- wurtzite CoO(0001) with 5.7 bridging OH per nm² (a model of cobalt's native oxide), carrying the product of O-H* + RuCpEt(CO)2 → O-RuEt(CO)2* + CpH, H2 adsorbed, lateral cell area: 1.40 nm²: r2SCAN+rVV10 shortest distance from the molecule's H to the surface's Co 2.71 Å, net Bader charge of the adsorbed molecule -0.01 e
- Cu2O(100) with 5.6 bridging OH per nm² (a model of copper's native oxide), carrying the product of O-H* + CoCp2 → O-Co(C5H5)* + CpH, H2 adsorbed, lateral cell area: 1.43 nm²: r2SCAN+rVV10 (remark: a bond of the adsorbed molecule is much longer than in the gas; the precursor's own reaction is doubtful) shortest distance from the molecule's H to the surface's Co 1.55 Å, elongation of the molecule's most stretched H-H bond on adsorption 22 %, net Bader charge of the adsorbed molecule -0.08 e
- bare Co(0001), bis(ethylcyclopentadienyl)ruthenium adsorbed on a full inhibitor layer of bis(dimethylamino)dimethylsilane (bound by SiMe2(NMe2)2 → SiC6H17N2* + ½ H2; 0.7 per nm²), 1.47 nm² cell: r2SCAN+rVV10 shortest distance from the molecule's H to the surface's Co 2.47 Å, height of the precursor's Ru above the undisturbed layer's top heavy atom -0.1 Å, net Bader charge of the adsorbed molecule -0.10 e